DFT results

[r2SCAN] NbMoW4CN5 (space group Pm): volume = 10.3 Å³ per atom